DFT results

formula  symmetry  functional  ħω_p [eV]  root-mean-square Fermi velocity [×10⁵ m/s]  interconnect figure of merit ρλ [×10⁻¹⁶ Ω m²]  ħω_p,min [eV]  plasma frequency along the direction where it is highest [eV]  ρλ product along the best axis [×10⁻¹⁶ Ω m²]
Ba3In2Rh4  C2/m  r2SCAN meta-GGA  2.47  3.34  29.3  1.69  3.03  20.3